First-principles data

crystal, theory, superconducting transition temperature from anisotropic Eliashberg theory [K], expt.
Chevrel phase Mo6LuS8, anisotropic Eliashberg theory in PBEsol, 1.9, "superconducting temperature 2 K (Chevrel phase, rhombohedral)"